Calculated properties

## BaAg2Zn3 in Cmcm
DFT (r2SCAN) results
shear modulus: 16 GPa
Young's modulus: 44 GPa

## Ba2FeO3Br in P4/nmm
r2SCAN+U+rVV10 results
shear modulus: 35 GPa
Young's modulus: 88 GPa

## CrV2Te4 in C2/m
DFT (r2SCAN) results
shear modulus: 33 GPa
Young's modulus: 83 GPa

## Sr3UO6 in P21/c
DFT (r2SCAN) results
shear modulus: 45 GPa
Young's modulus: 118 GPa

## B2 LuAu in Pm-3m
DFT (r2SCAN) results
shear modulus: 41 GPa
Young's modulus: 109 GPa

## Li8GeO6 in P63cm
DFT (r2SCAN) results
shear modulus: 57 GPa
Young's modulus: 138 GPa

## NaFeO2 in I-42d
r2SCAN+U results
shear modulus: 26 GPa
Young's modulus: 70 GPa

## CrSi in P213
DFT (r2SCAN) results
shear modulus: 113 GPa
Young's modulus: 274 GPa
experimental value: Young's modulus 269.78 GPa

## beta-GaS
r2SCAN+rVV10 results
shear modulus: 22 GPa
Young's modulus: 55 GPa

## Sr3V5O12 in Ia-3d
r2SCAN+U results
shear modulus: 58 GPa
Young's modulus: 150 GPa

## CaLaN4 in C2
DFT (r2SCAN) results
shear modulus: 35 GPa
Young's modulus: 93 GPa

## Mg2VRh5B2 in P4/mbm
DFT (r2SCAN) results
shear modulus: 96 GPa
Young's modulus: 250 GPa

## LiLa2RuO6 in P21/c
DFT (r2SCAN) results
shear modulus: 59 GPa
Young's modulus: 150 GPa

## SrGa4O7 in C2/c
DFT (r2SCAN) results
shear modulus: 37 GPa
Young's modulus: 100 GPa

## NaC6 in P6/mmm
DFT (r2SCAN) results
shear modulus: 93 GPa
Young's modulus: 224 GPa

## LaMoO3 in Pnma
r2SCAN+U results
shear modulus: 69 GPa
Young's modulus: 183 GPa

## CaZn2N2 in P-3m1
DFT (r2SCAN) results
shear modulus: 90 GPa
Young's modulus: 221 GPa

## beta-CdC2O4
DFT (r2SCAN) results
shear modulus: 27 GPa
Young's modulus: 70 GPa

## Mg2RhAg in P4/mmm
DFT (r2SCAN) results
shear modulus: 42 GPa
Young's modulus: 110 GPa

## In3Se2 in R-3m
DFT (r2SCAN) results
shear modulus: 11 GPa
Young's modulus: 28 GPa

## Ga2BiP in I-42d
r2SCAN+rVV10 results
shear modulus: 39 GPa
Young's modulus: 97 GPa

## Hf3Ni4Si4 in Immm
DFT (r2SCAN) results
shear modulus: 121 GPa
Young's modulus: 300 GPa

## FeCo in Fd-3m
DFT (r2SCAN) results
shear modulus: 110 GPa
Young's modulus: 279 GPa

## AgSbTe2 in R-3m
r2SCAN+rVV10 results
shear modulus: 21 GPa
Young's modulus: 56 GPa

## LaGa2 in P6/mmm
DFT-PBEsol results
shear modulus: 57 GPa
Young's modulus: 136 GPa

## Cr8Tc in R-3
DFT (r2SCAN) results
shear modulus: 121 GPa
Young's modulus: 279 GPa

## CaRuO4 in P-1
DFT (r2SCAN) results
shear modulus: 34 GPa
Young's modulus: 90 GPa

## MgHfAl4 in F-43m
DFT (r2SCAN) results
shear modulus: 52 GPa
Young's modulus: 134 GPa

## Ni5Se8 in F-43m
r2SCAN+rVV10 results
shear modulus: 29 GPa
Young's modulus: 77 GPa

## AgCo4InSe8 in F-43m
DFT (r2SCAN) results
shear modulus: 37 GPa
Young's modulus: 98 GPa

## InI7 in P-1
r2SCAN+rVV10 results
shear modulus: 7 GPa
Young's modulus: 17 GPa

## LiV3O6 in R3
DFT (r2SCAN) results
shear modulus: 65 GPa
Young's modulus: 172 GPa